DFT results

Task: estimate the r2SCAN (on a learned potential's structures, which DFT didn't relax again where its forces were small, with any size correction from that potential's own relaxations) result for VZn₂ in I4/mmm, no. 139 (ion: Zn, by: vacancy, directions: 1).
Answer: migration barrier for Zn by vacancies along the easiest path 0.46 eV